First-principles data

## Y₄La₄Ba (No. 139), lattice parameters set to BaEu₄Y₄ values
SevenNet-0 (machine-learned potential) results
shear modulus (VRH average): 5.46 GPa
Young's modulus (Voigt–Reuss–Hill average): 15.26 GPa
elastic tensor component C11: 32.65 GPa
elastic tensor component C12: 18.82 GPa
elastic tensor component C13: 21.42 GPa
elastic tensor component C33: 32.89 GPa

## Na2RuBr6 (R-3)
optPBE-vdW results
E_f: -1.12 eV atom⁻¹

## Cu₂AgNi (No. 10)
HSE12s results
calculated band gap: 0.00 eV

## Bi₃Sn₂Au₆Sb (No. 38)
DFT-r2SCAN results
volume per atom: 24.4 Å³/atom